Crystal, System, Theory, Remark, Result
amorphous HfO₂ with 6.7 OH per 100 Å² of surface, "reaction O-H* + HfCp2Cl2 → O-Hf(C5H5)2Cl* + HCl (HfCp2Cl2 = dichlorobis(cyclopentadienyl)hafnium) at a full inhibitor layer of (dimethylamino)trimethylsilane (bound by SiMe3(NMe2) + H* → SiC3H9* + C2H7N; 2.5 per nm²), less one molecule per cell,, slab cell with a surface area of 1.19 nm²", r2SCAN+rVV10, "not checked against measurements; from a constrained structure, not a true saddle; one patch of a glass that a learned potential made", "transition-state energy (relative to the separated reactants) 0.42 eV; activation barrier (from the adsorbed state) 1.48 eV; shift of the transition-state energy by the inhibitor (inhibited less uninhibited surface, each at its best site) 0.97 eV"
amorphous SiO2 with 4.1 OH per nm², "reaction O-H* + Ru(dmbd)(CO)3 → O-Ru(CO)3(dmbd·H)* (Ru(dmbd)(CO)3 = tricarbonyl(2,3-dimethylbutadiene)ruthenium) at a full inhibitor layer of (dimethylamino)trimethylsilane (bound by SiMe3(NMe2) + H* → SiC3H9* + C2H7N; 2.8 per nm²), less one molecule per cell,, 1.45 nm² cell", HSE06-D3(BJ)//r2SCAN+rVV10, not checked against measurements; one patch of a glass that a learned potential made; the slab has a lower form, transition-state energy (relative to the separated reactants) 1.52 eV; activation barrier (from the adsorbed state) 2.22 eV; reaction energy (from the separated reactants to the adsorbed products) 0.41 eV
clean TiN(100) surface, "reaction MoOCl4 → MoOCl3* + Cl* at a full inhibitor layer of acetylacetone (enol) (bound by Hacac → C5H7O2* + ½ H2; 3.4 per nm²), slab cell with a surface area of 1.78 nm²", rev-vdW-DF2//r2SCAN+rVV10, not checked against measurements; its electronic state is in doubt, "transition-state energy (relative to the separated reactants) -0.53 eV; shift of the transition-state energy by the inhibitor (inhibited less uninhibited surface, each at its best site) 3.93 eV"
Si₃N₄ glass, "reaction Si-N + NH3 → Si-NH2 + H-N of one molecule with one Si-N bond, attack on the Si of one SiN4 unit, at a 1.65 Å bond selected for a low-lying TS and product, leaving N shared by 3 Si at 118° and 132° to that bond", r2SCAN+rVV10, "barely checked against measurements; a learned potential made the glass; probably about 0.2 eV too low, to judge by coupled cluster on molecules; the attacked bond doesn't fully break", transition-state energy (relative to the free gas and the empty glass) 0.58 eV; activation barrier (from the molecule's lowest state beside the bond) 1.33 eV
amorphous MoO3 with 4.1 OH per nm² (a model of molybdenum's native oxide), "reaction O-H* + MoO2Cl2 → O-MoO2Cl* + HCl at a full inhibitor layer of aniline (bound by aniline + OH* → C6H6N* + H2O; 2.7 per nm²), 1.46 nm² cell", r2SCAN+rVV10, "not checked against measurements; from a constrained structure, not a true saddle; one patch of a glass that a learned potential made", "transition-state energy (relative to the separated reactants) -0.02 eV; activation barrier (from the adsorbed state) 0.87 eV; shift of the transition-state energy by the inhibitor (inhibited less uninhibited surface, each at its best site) -0.05 eV"
W(110) (clean surface), "reaction Ru(tmm)(CO)3 → Ru(tmm)(CO)2* + CO* (Ru(tmm)(CO)3 = tricarbonyl(trimethylenemethane)ruthenium) at a full inhibitor layer of pyridine (bound by pyridine → C5H4N* + ½ H2; 4.7 per nm²), less one molecule per cell,, slab cell with a surface area of 1.48 nm²", rev-vdW-DF2//r2SCAN+rVV10, "not checked against measurements; from a constrained structure, not a true saddle", "transition-state energy (relative to the separated reactants) 1.42 eV; activation barrier (from the adsorbed state) 2.09 eV; shift of the transition-state energy by the inhibitor (inhibited less uninhibited surface, each at its best site) 6.34 eV"
amorphous InGaZnO₄ with 6.9 OH per 100 Å² of surface, "reaction O-H* + Ru(tmm)(CO)3 → O-Ru(CO)3(tmm·H)* (Ru(tmm)(CO)3 = tricarbonyl(trimethylenemethane)ruthenium) at a full inhibitor layer of (dimethylamino)trimethylsilane (bound by SiMe3(NMe2) + H* → SiC3H9* + C2H7N; 3.4 per nm²), slab cell with a surface area of 1.16 nm²", optB88-vdW//r2SCAN+rVV10, "not checked against measurements; a surface atom is drawn up, over an unknown barrier; from a constrained structure, not a true saddle; one patch of a glass that a learned potential made; the slab has a lower form", "transition-state energy (relative to the separated reactants) 2.67 eV; activation barrier (from the adsorbed state) 3.23 eV; shift of the transition-state energy by the inhibitor (inhibited less uninhibited surface, each at its best site) 2.52 eV"
a-Si:H with C_H = 10 at.% (simulation cell: H₁₂Si₁₀₈), "reaction Si-Si + HF → Si-F + H-Si of one molecule with one Si-Si bond, site-averaged over 2 representative bonds", rev-vdW-DF2 on r2SCAN+rVV10 geometries, "barely checked against measurements; a learned potential made the glass; some cells of the glass have a lower form; probably about 0.2 eV too low, to judge by coupled cluster on molecules; many such bonds gave no path", transition-state energy (relative to the free gas and the empty glass) 1.31 eV
Cu(111) (clean surface), "reaction HfCp(NMe2)3 → Hf(C5H5)(NMe2)2* + NMe2* (HfCp(NMe2)3 = (cyclopentadienyl)tris(dimethylamido)hafnium) at a full inhibitor layer of benzenethiol (bound by PhSH → C6H5S* + ½ H2; 5.4 per nm²), less one molecule per cell,, slab cell with a surface area of 1.48 nm²", r2SCAN+rVV10, "not checked against measurements; a surface atom is drawn up, over an unknown barrier; from a constrained structure, not a true saddle; the inhibitors move aside, over an unknown barrier", "transition-state energy (relative to the separated reactants) 3.25 eV; activation barrier (from the adsorbed state) 3.94 eV; shift of the transition-state energy by the inhibitor (inhibited less uninhibited surface, each at its best site) 4.02 eV"
amorphous TiO₂ with 4.1 OH per 100 Å² of surface, "reaction [C4H10O3P]* + Ru(tmm)(CO)3 → [C4H10O3P]Ru(tmm)(CO)2* + CO (Ru(tmm)(CO)3 = tricarbonyl(trimethylenemethane)ruthenium) at a full inhibitor layer of butylphosphonic acid (bound by BuPO3H2 + OH* → PC4H10O3* + H2O; 3.4 per nm²), less one molecule per cell,, slab cell with a surface area of 1.46 nm²", optB88-vdW//r2SCAN+rVV10, "not checked against measurements; a lower path may exist; a spectator ligand has slipped on or left its metal; from a constrained structure, not a true saddle; one patch of a glass that a learned potential made; the constraint may raise the top; the reference layer relaxed to a lower form; the true top may be higher", transition-state energy (relative to the separated reactants) 1.10 eV; activation barrier (from the adsorbed state) 1.80 eV
Ru(0001) (clean surface), "reaction HfCp(NMe2)3 → Hf(C5H5)(NMe2)2* + NMe2* (HfCp(NMe2)3 = (cyclopentadienyl)tris(dimethylamido)hafnium) at a full inhibitor layer of bis(dimethylamino)dimethylsilane (bound by SiMe2(NMe2)2 → SiC6H17N2* + ½ H2; 1.9 per nm²), slab cell with a surface area of 1.57 nm²", optB88-vdW//r2SCAN+rVV10, "not checked against measurements; an unconfirmed saddle; the inhibitors move aside, over an unknown barrier", "transition-state energy (relative to the separated reactants) 2.11 eV; activation barrier (from the adsorbed state) 3.07 eV; shift of the transition-state energy by the inhibitor (inhibited less uninhibited surface, each at its best site) 3.82 eV"
a-SiC:H with 42 at.% H (modeled as Si₄₀C₄₄H₆₀), "reaction Si-Si + NH3 → Si-NH2 + H-Si of one molecule with one Si-Si bond, single site chosen for a low-energy TS: bond length 2.47 Å, Si under attack bound to 3 C and 1 Si, departing Si bound to 3 C and 1 Si with angles of 101°, 110° and 119° to that bond", rev-vdW-DF2 on r2SCAN+rVV10 geometries, "barely checked against measurements; the glass is a bond-switching model; probably about 0.2 eV too low, to judge by coupled cluster on molecules", transition-state energy (relative to the free gas and the empty glass) 1.58 eV; activation barrier (from the molecule's lowest state beside the bond) 0.75 eV
"model native oxide of W: a-WO₃, 4.1 OH nm⁻²", "reaction O-H* + Ru(EtCp)2 → O-Ru(EtCp)* + EtCpH (Ru(EtCp)2 = bis(ethylcyclopentadienyl)ruthenium) at a full inhibitor layer of acetic acid (bound by AcOH + OH* → C2H3O2* + H2O; 3.4 per nm²), slab cell with a surface area of 1.46 nm²", rev-vdW-DF2//r2SCAN+rVV10, "not checked against measurements; from a constrained structure, not a true saddle; one patch of a glass that a learned potential made", "transition-state energy (relative to the separated reactants) 2.17 eV; activation barrier (from the adsorbed state) 2.96 eV; shift of the transition-state energy by the inhibitor (inhibited less uninhibited surface, each at its best site) 2.17 eV"
clean silicon (001) 2×1 surface with one phosphorus atom just beneath the site, "reaction AsH3(g) → AsH2* + H* (dissociative adsorption) at the two atoms of one dimer (bare Si and bare Si), lateral cell area of 2.36 nm²", RPBE//r2SCAN+rVV10, r2SCAN+rVV10 missed its lab check on barriers; a lower path may exist, transition-state energy (relative to the separated reactants) 0.16 eV; reverse barrier 2.03 eV
amorphous Ta₂O₅ with 4.7 OH per 100 Å² of surface, "reaction Ru(tmm)(CO)3 → Ru(tmm)(CO)2* + CO (Ru(tmm)(CO)3 = tricarbonyl(trimethylenemethane)ruthenium) at a full inhibitor layer of ethanol (bound by EtOH + OH* → C2H5O* + H2O; 4.7 per nm²), less one molecule per cell,, slab cell with a surface area of 1.27 nm²", ωB97M-V//r2SCAN+rVV10, "not checked against measurements; a higher saddle may lie on the way; from a constrained structure, not a true saddle; one patch of a glass that a learned potential made; the constraint may raise the top; the slab has a lower form", "transition-state energy (relative to the separated reactants) 2.82 eV; activation barrier (from the adsorbed state) 3.54 eV; shift of the transition-state energy by the inhibitor (inhibited less uninhibited surface, each at its best site) 2.18 eV"
hydroxylated monoclinic ZrO₂(1̄11) facet bearing 4.5 bridging OH groups per square nanometer, "reaction O-H* + Hf(MeCp)2Me(OMe) → O-Hf(MeCp)2(OMe)* + CH4 (Hf(MeCp)2Me(OMe) = methoxo(methyl)bis(methylcyclopentadienyl)hafnium), slab cell with a surface area of 1.33 nm²", ωB97M-V//r2SCAN+rVV10, r2SCAN+rVV10 missed its lab check on barriers; other bonds change too, transition-state energy (relative to the separated reactants) -0.98 eV
"SiO₂ (amorphous, Si:OH = 6:1, model formula Si₃₆O₇₅H₆)", "reaction Si-O + HCl → Si-Cl + H-O of one molecule with one Si-O bond, attack on the Si of an SiO4 unit at one 1.61 Å bond chosen for a low saddle point, leaving O shared by 2 Si with a bridging angle of 140°", r2SCAN on r2SCAN+rVV10 geometries, "barely checked against measurements; the glass is a bond-switching model; probably about 0.2 eV too low, to judge by coupled cluster on molecules; the highest of 2 saddles; a higher saddle may lie on the way", transition-state energy (relative to the free gas and the empty glass) 0.93 eV; activation barrier (from the molecule's lowest state beside the bond) 1.16 eV
Al₂SiO₅ glass, "reaction Si-O + HF → Si-F + H-O of one molecule with one Si-O bond, min. found across such bonds", r2SCAN on r2SCAN+rVV10 geometries, "barely checked against measurements; a learned potential made the glass; probably about 0.2 eV too low, to judge by coupled cluster on molecules; the search is unsure in glasses with a metal; the molecule may have easier ways to react; the attacked bond doesn't fully break", transition-state energy (relative to the free gas and the empty glass) -0.09 eV
glassy phosphosilicate network of composition Si₃₂P₄O₇₄ with 0.125 P atoms per Si, "reaction P-O + NH3 → P-NH2 + H-O of one molecule with one P-O bond, attack on the P of an PO4 unit at one 1.59 Å bond chosen for a low saddle point, leaving O shared by 2 P with a bridging angle of 132°", PBE0-D3(BJ) on r2SCAN+rVV10 geometries, "barely checked against measurements; the glass is a bond-switching model; probably about 0.2 eV too low, to judge by coupled cluster on molecules; the highest of 2 saddles; a higher saddle may lie on the way", transition-state energy (relative to the free gas and the empty glass) 1.11 eV; activation barrier (from the molecule's lowest state beside the bond) 1.42 eV
"non-crystalline RuO₂ skin on Ru(0001) carrying 3.8 OH groups per nm² (native oxide of ruthenium, modelled)", "reaction [C4H9S]* + Ru(tmm)(CO)3 → [C4H9S]Ru(tmm)(CO)2* + CO (Ru(tmm)(CO)3 = tricarbonyl(trimethylenemethane)ruthenium) at a full inhibitor layer of butanethiol (bound by BuSH + OH* → C4H9S* + H2O; 3.8 per nm²), less one molecule per cell,, slab cell with a surface area of 1.57 nm²", r2SCAN+rVV10, not checked against measurements; an unconfirmed saddle; its electronic state is in doubt; one patch of a glass that a learned potential made; the reference layer relaxed to a lower form, transition-state energy (relative to the separated reactants) 1.45 eV
Cu2O(100) with 5.6 bridging OH per nm² (a model of copper's native oxide), "reaction Hf(NMe2)4 → Hf(NMe2)3* + NMe2* (Hf(NMe2)4 = tetrakis(dimethylamido)hafnium) at a full inhibitor layer of acetic acid (bound by AcOH + OH* → C2H3O2* + H2O; 5.6 per nm²), 1.43 nm² cell", HSE06-D3(BJ)//r2SCAN+rVV10, "not checked against measurements; a surface atom is drawn up, over an unknown barrier; from a constrained structure, not a true saddle; its electronic state is in doubt", transition-state energy (relative to the separated reactants) 2.62 eV; activation barrier (from the adsorbed state) 2.94 eV
Zn₂SiO₄ glass, "reaction Zn-O + H2O → Zn-OH + H-O of one molecule with one Zn-O bond, one Zn–O bond (1.93 Å, chosen for a low saddle-point energy), Zn under attack 4-fold coordinated by O, leaving O shared by 1 Si and 2 Zn at 107° and 117° to the bond", r2SCAN on r2SCAN+rVV10 geometries, "barely checked against measurements; a learned potential made the glass; other bonds change too; probably about 0.2 eV too low, to judge by coupled cluster on molecules; the search is unsure in glasses with a metal; the attacked bond doesn't fully break", transition-state energy (relative to the free gas and the empty glass) -0.59 eV
hydrogenated amorphous SiCN with 39 atomic percent hydrogen (simulated as Si₃₆N₂₂C₂₈H₅₄), "reaction Si-H + CH3OH → Si-OCH3 + H2 of one molecule with one Si-H bond, local environment of one 1.5 Å bond selected for an energetically low transition state: target Si linked to 2 H, 1 N and 1 C, outgoing H to 1 Si", rev-vdW-DF2 on r2SCAN+rVV10 geometries, "barely checked against measurements; the glass is a bond-switching model; probably about 0.2 eV too low, to judge by coupled cluster on molecules", transition-state energy (relative to the free gas and the empty glass) 0.89 eV; activation barrier (from the molecule's lowest state beside the bond) 1.45 eV
"Si₂₈B₆P₄O₇₅ glass (a borophosphosilicate with Si, B and P in the atomic proportions 14:3:2)", "reaction P-O + NH3 → P-NH2 + H-O of one molecule with one P-O bond, at a representative 1.58 Å P–O bond, with the attacked P coordinated by 4 O, and the leaving O by 1 B and 1 P at 140° to that bond", PBE0-D3(BJ) on r2SCAN+rVV10 geometries, "barely checked against measurements; the glass is a bond-switching model; other bonds change too; probably about 0.2 eV too low, to judge by coupled cluster on molecules", transition-state energy (relative to the free gas and the empty glass) 1.72 eV